First-principles data

- Sr2MgSbAs in Cmc21, CB electrons: HSE06 with spin–orbit coupling (PF/τ)_max (300 K) 5.1 ×10¹⁰ W/(m K² s), (PF/τ)_max (600 K) 14 ×10¹⁰ W/(m K² s), (PF/τ)_max (900 K) 28 ×10¹⁰ W/(m K² s)
- In2Sn2O7 in Fd-3m, CB electrons: r²SCAN with spin–orbit coupling (PF/τ)_max (300 K) 1.8 ×10¹⁰ W/(m K² s), (PF/τ)_max (600 K) 4.8 ×10¹⁰ W/(m K² s), (PF/τ)_max (900 K) 8.7 ×10¹⁰ W/(m K² s)
- Ag2AsPSe4 in P1, CB electrons: HSE06 with spin–orbit coupling (PF/τ)_max (300 K) 15 ×10¹⁰ W/(m K² s), (PF/τ)_max (600 K) 38 ×10¹⁰ W/(m K² s), (PF/τ)_max (900 K) 52 ×10¹⁰ W/(m K² s)
- 2H-tungsten diselenide in P63/mmc, CB electrons: r²SCAN with spin–orbit coupling (remark: The undoped crystal's own electrons and holes change the coefficient by 10 μV/K or more up to 10¹⁸ per cm³ at 900 K, and the second set's often at heavier doping and lower temperature too. Those values hang on the gap, and on giving electrons and holes the same relaxation time. r2SCAN usually makes a gap too narrow. HSE06 gives these bands a gap of 1.40 eV) (PF/τ)_max (300 K) 18 ×10¹⁰ W/(m K² s), (PF/τ)_max (600 K) 51 ×10¹⁰ W/(m K² s), (PF/τ)_max (900 K) 83 ×10¹⁰ W/(m K² s)
- α-quartz germania, CB electrons: HSE06 with spin–orbit coupling (PF/τ)_max (300 K) 2.7 ×10¹⁰ W/(m K² s), (PF/τ)_max (600 K) 7.4 ×10¹⁰ W/(m K² s), (PF/τ)_max (900 K) 13 ×10¹⁰ W/(m K² s)
- InGa2Sb3 in Cc, CB electrons: r²SCAN with spin–orbit coupling (remark: The undoped crystal's own electrons and holes change the coefficient by 10 μV/K or more up to 10¹⁸ per cm³ at 600 K and up to 10¹⁹ at 900 K, and the second set's often at heavier doping and lower temperature too. Those values hang on the gap, and on giving electrons and holes the same relaxation time. r2SCAN usually makes a gap too narrow. HSE06 gives these bands a gap of 0.40 eV) (PF/τ)_max (300 K) 14 ×10¹⁰ W/(m K² s), (PF/τ)_max (600 K) 35 ×10¹⁰ W/(m K² s), (PF/τ)_max (900 K) 58 ×10¹⁰ W/(m K² s)
- PtSnS4 in P2/m, mobile holes (h⁺): HSE06 with spin–orbit coupling (PF/τ)_max (300 K) 8.7 ×10¹⁰ W/(m K² s), (PF/τ)_max (600 K) 20 ×10¹⁰ W/(m K² s), (PF/τ)_max (900 K) 35 ×10¹⁰ W/(m K² s)
- YCu2ScO2Se2 in P4mm, mobile holes (h⁺): r²SCAN with spin–orbit coupling (remark: The undoped crystal's own electrons and holes change the coefficient by 10 μV/K or more up to 10¹⁸ per cm³ at 900 K, and the second set's often at heavier doping and lower temperature too. Those values hang on the gap, and on giving electrons and holes the same relaxation time. r2SCAN usually makes a gap too narrow. HSE06 gives these bands a gap of 2.10 eV) (PF/τ)_max (300 K) 21 ×10¹⁰ W/(m K² s), (PF/τ)_max (600 K) 48 ×10¹⁰ W/(m K² s), (PF/τ)_max (900 K) 61 ×10¹⁰ W/(m K² s)